DFT results

DFT (r2SCAN) gives Al3As2Sb [Imm2] a volume per atom of 24.9 Å³/atom.
DFT (LDA) gives Sc2Ti2O7 [C2/m] a volume per atom of 12.6 Å³/atom.